First-principles data

At the PBEsol on HSE06 geometries level, Re on Si's site in diamond cubic Si (Fd-3m) (charge 0, spin 1/2, about D2d symmetry, nucleus: Re with 4 Si at 2.37 Å, part of the defect and with the most spin) (remark: another electronic state than HSE06's; not a gapped ground state in this method) shows a local spin population from Voronoi analysis of 0.021 electrons.